Computed values

compound  system  method  result
fourth transition state in the aqueous cleavage of the Si-O bond of SiF3-OSiH3 (a cluster model of SiO2) by H2O2 (keeping its O-O bond)  3 further explicit waters, etchant at 1 mol/L, associative path; at this point: Si-O breaks  B3LYP-D4/C-PCM  length of the Si–O bond to the leaving group 2.709 angstrom; imaginary-mode frequency νi (magnitude) 68 cm-1
intermediate that forms when the F⁻ ion cleaves the Si–O bond of an aqueous SiH(GeH3)2-OH cluster representing SiGe  3 further explicit waters, etchant at 1 mol/L, associative path; at this point: adduct  B3LYP-D4/C-PCM  length of the Si–O bond to the leaving group 1.709 angstrom; interatomic distance between Si and F in the new bond 1.812 angstrom; ∠(new ligand–central atom–leaving group) 88 °
first transition state in the aqueous cleavage of the Si-O bond of SiH2(SiH3)-OH (a cluster model of silicon) by water  3 further explicit waters, in pure water, associative path; at this point: Si-O forms and 2 H transfers  B3LYP-D4/C-PCM  length of the Si–O bond to the leaving group 1.737 angstrom; imaginary-mode frequency νi (magnitude) 698 cm-1; forming Si–O bond distance 1.852 angstrom; entering group–reaction centre–leaving group angle 88 °
second reaction intermediate of Si-O bond breaking in the wet etching of SiO2 by aqueous HF2⁻ (cluster model Si(OH)2F-OSiH3)  6 further explicit waters, etchant at 1 mol/L, associative path; at this point: adduct  B3LYP-D4/C-PCM  length of the Si–O bond to the leaving group 1.944 angstrom